Simulation summary

With RPBE, we obtain for W on Al's site in Al3Nb in I4/mmm (the 2b Al site, D022 structure) (remark: not checked against measurements; it's magnetic in only some functionals) a formation energy relative to that of W's most stable site (extreme Al-rich limit, where a native defect costs no energy) of 3.71 eV, a formation energy relative to that of W's most stable site (extreme Nb-rich limit, where a native defect costs no energy) of 0.00 eV and a formation energy relative to that of W's most stable site (chemical potentials midway between their two extremes) of 1.81 eV.
Calculations on W on the Ti site in titanium disilicide (TiSi2) in Fddd, #70 (a shortest, b intermediate, c longest) with DFT (r2SCAN) (remark: not checked against measurements) yield a formation energy relative to that of W's most stable site (extreme Ti-rich limit, where a native defect costs no energy) of 0.00 eV, a formation energy relative to that of W's most stable site (extreme Si-rich limit, where a native defect costs no energy) of 0.00 eV and a formation energy relative to that of W's most stable site (chemical potentials midway between their two extremes) of 0.00 eV.
Calculations on W on the Si site in tantalum disilicide (TaSi2) in P6_222, #180 with DFT (r2SCAN) (remark: not checked against measurements) yield a formation energy relative to that of W's most stable site (extreme Ta-rich limit, where a native defect costs no energy) of 0.00 eV, a formation energy relative to that of W's most stable site (extreme Si-rich limit, where a native defect costs no energy) of 6.14 eV and a formation energy relative to that of W's most stable site (chemical potentials midway between their two extremes) of 3.02 eV.
With DFT (PBEsol), we obtain for W on Al's site in CuAl2 in I4/mcm (remark: not checked against measurements) a formation energy relative to that of W's most stable site (extreme Cu-rich limit, where a native defect costs no energy) of 0.00 eV, a formation energy relative to that of W's most stable site (extreme Al-rich limit, where a native defect costs no energy) of 0.40 eV and a formation energy relative to that of W's most stable site (chemical potentials midway between their two extremes) of 0.00 eV.
With DFT (PBEsol), we obtain for W on the Si site in nickel disilicide (NiSi2) in Fm-3m, #225 (remark: not checked against measurements; the real crystal may never be dilute in its defects) a formation energy relative to that of W's most stable site (extreme Ni-rich limit, where a native defect costs no energy) of 0.78 eV, a formation energy relative to that of W's most stable site (extreme Si-rich limit, where a native defect costs no energy) of 2.50 eV and a formation energy relative to that of W's most stable site (chemical potentials midway between their two extremes) of 1.43 eV.
Calculations on W on the Si site in rhodium silicide (RhSi) in Pnma, #62 with DFT (r2SCAN) (remark: not checked against measurements) yield a formation energy relative to that of W's most stable site (extreme Rh-rich limit, where a native defect costs no energy) of 0.00 eV, a formation energy relative to that of W's most stable site (extreme Si-rich limit, where a native defect costs no energy) of 3.82 eV and a formation energy relative to that of W's most stable site (chemical potentials midway between their two extremes) of 0.72 eV.
With RPBE, we obtain for W on the Si site in nickel monosilicide (NiSi) in Pnma, #62 (remark: not checked against measurements) a formation energy relative to that of W's most stable site (extreme Ni-rich limit, where a native defect costs no energy) of 0.09 eV, a formation energy relative to that of W's most stable site (extreme Si-rich limit, where a native defect costs no energy) of 3.83 eV and a formation energy relative to that of W's most stable site (chemical potentials midway between their two extremes) of 1.96 eV.